| Compound | Symmetry | System | lab value | Method | Result |
|---|---|---|---|---|---|
| W2Te3S | - | sheet | - | GGA-PBEsol | cell parameter a 3.406 Å; unit-cell parameter b 5.878 Å; average nearest-neighbour interatomic distance 2.555 Å; vertical height h between the lowest and highest atoms 3.761 Å; average distance between W and its 6 nearest neighbours 2.637 Å |
| Mo3ReS4Se4 | Pm, no. 6 | bromine-for-sulfur substitution (BrS) (site 2 of 4), dopant: Br, 25% | - | PBE+D3(BJ) | cell parameter a 5.536 Å; unit-cell parameter b 3.188 Å; c-axis lattice parameter 13.10 Å; mean distance between the dopant and its 3 nearest neighbours 2.855 Å; relative change in volume per atom 4.687 % |
| Sr3NbO4 | Pm-3m, no. 221 | - | - | GGA-PBEsol | cell parameter a 4.906 Å; D_calc 5.903 g/cm³; average nearest-neighbour interatomic distance 2.453 Å; average distance between Sr and its 6 nearest neighbours 2.453 Å |
| AgAlAs2P2 | C2, no. 5 | - | - | r²SCAN | cell parameter a 10.29 Å; unit-cell parameter b 4.364 Å; c-axis lattice parameter 7.291 Å |
| ZrNb3B8 | P6/mmm, no. 191 | - | - | r²SCAN | cell parameter a 6.235 Å; c-axis lattice parameter 3.377 Å; D_calc 6.665 g/cm³; average nearest-neighbour interatomic distance 2.013 Å; average distance between Nb and its 12 nearest neighbours 2.465 Å |
| ordered GaP0.4As0.6 | Imm2, no. 44 | - | - | GGA-PBEsol | cell parameter a 3.942 Å; unit-cell parameter b 19.69 Å; c-axis lattice parameter 5.566 Å; D_calc 4.883 g/cm³; average nearest-neighbour interatomic distance 2.386 Å; shortest interatomic distance 2.356 Å |
| NiAs-type NiS | - | - | a = 3.439, c = 5.348 Å (NiAs type), density = 5.5 g/cm³ (NiAs type) | GGA-PBEsol | cell parameter a 3.404 Å; c-axis lattice parameter 5.078 Å; D_calc 5.913 g/cm³; average nearest-neighbour interatomic distance 2.340 Å; shortest interatomic distance 2.340 Å |
| ordered NiGe0.5Si0.5 | P2_1/m, no. 11 | - | - | GGA-PBEsol | cell parameter a 5.232 Å; unit-cell parameter b 3.365 Å; c-axis lattice parameter 5.671 Å; D_calc 7.255 g/cm³; average nearest-neighbour interatomic distance 2.292 Å; lattice angle β of the conventional cell 90.12 deg |
| TiMoSi2 | Pmm2 | Zn substituting for Si (next to 2 Mo, 6 Si and 4 Ti), 1 in 16 | - | LDA | cell parameter a 3.106 Å; unit-cell parameter b 3.970 Å; c-axis lattice parameter 4.557 Å; mean distance between the dopant and its 12 nearest neighbours 2.742 Å; relative change in volume per atom -0.039 % |
| orthorhombic perovskite SrHfO3 | Pnma, no. 62 | - | a = 4.069 Å (perovskite, pseudocubic one-formula cell, on the paper's own axes), density = 7.6 g/cm³ (orthorhombic perovskite) | r²SCAN | cell parameter a 5.798 Å; unit-cell parameter b 8.164 Å; c-axis lattice parameter 5.768 Å; D_calc 7.641 g/cm³; average nearest-neighbour interatomic distance 2.171 Å; shortest interatomic distance 2.082 Å |
| KI | Immm, no. 71 | selenium-for-iodine substitution (SeI), -2.25% biaxial strain in the (110) plane, 1/16 doping | - | GGA-PBEsol | cell parameter a 4.849 Å; unit-cell parameter b 5.021 Å; c-axis lattice parameter 6.857 Å; mean distance between the dopant and its 6 nearest neighbours 3.399 Å; relative change in volume per atom -0.092 % |
| ordered W0.25Mo0.75S0.25Se1.75 | P3m1, no. 156 | - | - | PBE+D3(BJ) | cell parameter a 3.262 Å; c-axis lattice parameter 25.32 Å |